Computed values

According to r2SCAN+U, trigonal Ba$_4$Mn$_4$CrO$_4$(SO$_4$)$_7$ (P3, #143) has a calculated E$_{gap}$ of 2.30 eV. At the DFT (r2SCAN) level, Ca2PbSnSi2O10 (P-1) shows a calculated E$_{gap}$ of 2.61 eV. In the lab, HfO2 (phase not stated) shows a band gap of 5.8 eV (approximate value). According to hybrid DFT (HSE06), trigonal hafnium dioxide (P-3m1, #164) has a calculated E$_{gap}$ of 6.13 eV. According to DD-r2SCANH with spin-orbit coupling, monoclinic Ba$_3$Ge$_2$Si$_2$Te (P2$_1$/m, #11) has a calculated E$_{gap}$ of 1.96 eV.